Simulation summary

r2SCAN gives intermetallic Fe$_{3}$Pd$_{3}$Pt$_{2}$ [Cmmm, #65] a mean Bader basin volume (Fe) of 10.5 Å³, a mean Bader basin volume (Pd) of 15.2 Å³ and a mean Bader basin volume (Pt) of 18.2 Å³.